Calculated properties

When Ti₈O₁₃ (R3̄, no. 148) is calculated with r2SCAN+U, the elastic constant (C15) is -7.7 GPa.
When Pb₆MoO₆(BO₃)₂ (Cmcm, no. 63) is calculated with r2SCAN+rVV10, the elastic constant (C44) is 28.0 GPa, the elastic constant (C55) is 5.6 GPa and the elastic constant (C66) is 10.1 GPa.
We ran r2SCAN on La2NiCuSi4 (Amm2) and found that its elastic constant (C44) is 81.5 GPa, its elastic constant (C55) is 89.8 GPa and its elastic constant (C66) is 69.8 GPa.
We ran r2SCAN+U on manganese dihydrogen diphosphate (C2/c, no. 15) and found that its elastic constant (C11) is 132 GPa, its elastic constant (C12) is 42.5 GPa, its elastic constant (C13) is 51.1 GPa, its elastic constant (C22) is 120 GPa, its elastic constant (C23) is 39.2 GPa and its elastic constant (C33) is 77.3 GPa.